Simulation summary

Ta3NbC4 [P4/mmm, #123]
functional: PET-MAD-S 1.6 (machine-learned potential)
elastic stiffness coefficient c44: 84.53 GPa

NbSi2C3 [P3m1, #156]
functional: PET-MAD-S 1.6 (machine-learned potential)
elastic stiffness coefficient c44: 79.54 GPa

Zn5SeTe4 [I-4, #82]
functional: PET-MAD-S 1.6 (machine-learned potential)
elastic stiffness coefficient c44: 33.60 GPa

TaNbC2 [P-6m2, #187]
functional: PET-OMAD-S (machine-learned potential)
elastic stiffness coefficient c44: 127.0 GPa
ν_VRH: 0.354